Simulation summary

compound; symmetry; theory; γ (with SOC) [mJ/(mol K²)]
rhombohedral Nb2Ta2Ti; R-3m, no. 166; PBEsol with the coupling to phonons, with spin-orbit coupling; 36.76